compound & symmetry & system & theory & remark & result \\
\hline
CH2CHC on Si/Ti-terminated Ti5Si3(0001) & - & - & rev-vdW-DF2 & the program warned about an electronic state & q_Bader(ads) -1.64 e; ΔΦ_ads at an area of 1.44 nm² per adsorbate -0.08 eV; highest-frequency harmonic mode of the adsorbate 3120 cm⁻¹ \\
CdMg3Te4 & P-43m, #215 & interstitial F, ordered alloy & HSE06 hybrid DFT & a lower state may be missing; spin-orbit coupling matters here, and is left out; the host's gap may be too narrow; this method missed its lab check & (+1/−1) thermodynamic transition level above the valence band edge 0.53 eV; (+1/−1) thermodynamic transition level below the conduction band edge 2.23 eV \\
H diffusion along the coincidence interface of Ir(111) with two sheets of graphene & - & lattice-matched at 13:16 surface cells with a 13.9° twist, mismatch strain of -0.5% and -0.5% taken up by graphene & r2SCAN+rVV10 & the same calculation in r2SCAN missed its lab check; an idealized interface & hydrogen interstitial migration energy in the [-101] direction 0.09 eV; hydrogen interstitial migration energy in the [1-21] direction 0.09 eV \\
AlSc & Pm-3m, #221 & free-standing wire, 1.36 nm across and running along [110],, Al18Sc18 per period, 36 atoms in total & r2SCAN meta-GGA & this method missed its lab check on elements' work functions; magnetic here, unlike the bulk, perhaps spuriously & electron work function 3.57 eV \\
aqueous-phase scission of the Si-C linkage by NH2O⁻ in the Si(OSiH3)(OH)2-CH3 cluster representing an organosilicate low-κ dielectric & - & with 3 extra explicit water molecules and 1 M etchant, via an associative route & r2SCAN-D4/SMD//B3LYP-D4 & this method missed its lab check; B3LYP-D4 and ωB97M-V disagree, so the saddle may be misplaced & Gibbs energy of activation at 25 °C taken as the largest increase from the reactants or any preceding minimum 148.8 kJ mol⁻¹; base-10 logarithm of the per-bond Eyring rate in s⁻¹ at 25 °C and an etchant concentration of 1 mol L⁻¹ -13.3 \\
adsorbate-free hexagonal La2O3(0001) & - & C atom (bonded to O and Mo, and to O of the surface) of intact adsorbed Mo(CO)6, adsorbate coverage of 0.83 per nm² & r2SCAN+rVV10 & a bond of the surface opens & internuclear distance of the carbon-oxygen bond 1.35 angstrom; internuclear distance of the carbon-molybdenum bond 2.26 angstrom; C–O bond length to the surface 1.25 angstrom; vertical distance above the highest heavy atom of the adsorbate-free surface 1.6 angstrom \\
the reaction CH3C(CH3)OH* → CH3C(CH2)OH* + H* on Pt(111) & - & - & harmonic transition-state theory on optB88-vdW//rev-vdW-DF2 & the same calculation in rev-vdW-DF2 missed its lab check on barriers & log10 of the forward rate constant in s⁻¹ at 200 °C 4.8; log10 of the forward rate constant in s⁻¹ at 300 °C 6.2; log10 of the forward rate constant in s⁻¹ at 400 °C 7.2; log10(k_rev/s⁻¹) at 300 °C, per site at unit coverages 4.6 \\
HfO2 & Pca21 & La on Hf's site next to La on Hf's site, charge -1, spin 1/2, about C1 symmetry, nucleus: La with 8 O at 2.22 to 3.01 Å, part of the defect, 6.37 Å from the atom with the most spin & DD-PBE0 on HSE06 geometries & this charge is never the stable one; the defect's images may have set the spin's place; the electron may be partly the host's own & Voronoi atomic spin population ρ 0.000 electrons \\
vapor-phase ligand metathesis of MoF5 with SiH(CH3)3 giving MoHF4 and SiF(CH3)3 & - & - & PW6B95-D3(BJ)//ωB97X-D3(BJ) (ωB97X-V for some structures) & not checked against measurements & activation enthalpy at 298 K relative to the separated reactants on the doublet surface 3.3 kJ mol⁻¹ \\
amorphous In-Ga-Zn oxide (In:Ga:Zn = 1:3:6) & - & In atom (bonded to 6 O at 2.12 to 2.24 Å), defect-free, quenched sample 5 & HSE06 on r2SCAN geometries & such values missed their lab check, which had only other elements; a learned potential made the glass & ¹¹⁵In NMR quadrupolar coupling parameter C_Q -102 MHz \\
CoCl2 (bulk) & R-3m & etch reaction CoCl2(s) + N2H4(g) → CoCl2(N2H4)(g) & rev-vdW-DF2//r2SCAN+rVV10 & only r2SCAN+rVV10 has a lab check's verdict & energy of the overall reaction per atom removed 0.68 eV \\
one Ne atom on free-standing graphene with a divacancy whose 4 rim atoms each carry one H & - & - & transition-state theory on HSE06-D3(BJ) on r2SCAN+rVV10 geometries & not checked against measurements; rough, by a factor of ten or more; no tunnelling & log₁₀ of the per-pore translocation rate in s⁻¹ from gas at 25 °C and 1 bar -53.8; log₁₀ of the per-pore translocation rate in s⁻¹ from gas at 400 °C and 1 bar -20.5 \\
reaction SiH2Cl2* → SiHCl2* + H* on Si-terminated PtSi(011) (axes b < a < c) precovered with 3.8 CH3 per nm² & - & in-plane cell area 1.58 nm² & harmonic transition-state theory on RPBE//rev-vdW-DF2 & the reactant is unbound in this method, so this means little & log10 of the forward rate constant in s⁻¹ at 200 °C 8.6; log10 of the forward rate constant in s⁻¹ at 300 °C 9.2; log10 of the forward rate constant in s⁻¹ at 400 °C 9.6 \\
quartz-type GeO2 & - & Ta atom occupying a Ge lattice site & DD-RSH-CAM & spin-orbit coupling matters here, and is left out; less sure for a partly filled d or f shell; the host's gap may be too wide; this method missed its lab check & (+1/−1) thermodynamic transition level below the conduction band edge 1.59 eV \\
Zn:Hf0.5Zr0.5O2 in the antipolar Pbca phase, 3.12 cation% Zn, with compensating V_O on 1.56% of O sites & - & coherent with the (001) plane of the polar phase at 0% biaxial strain, in its own most stable orientation, one SQS supercell (Zr16Hf15ZnO63) & r2SCAN+rVV10 & - & cell volume divided by the number of cation sites 33.45 Å3; mean in-plane stress (tensile positive) 1.7 GPa \\
amorphous InGaZnO_x (In/Ga/Zn molar ratio 2/3/1) & - & Ga atom (bonded to 4 O; 3.18 Å from the defect) at an O vacancy (charge 0; the missing O was bonded to 2 Ga and 1 Zn; nearest metals Ga at 0.9 Å, Ga at 2.0 Å, Zn at 2.2 Å, Zn at 2.9 Å and Ga at 3.2 Å) & LAK on r2SCAN geometries & such values missed their lab check; a learned potential made the glass; includes a lasting rearrangement of the glass & ⁷¹Ga quadrupolar coupling constant C_Q 15.6 MHz \\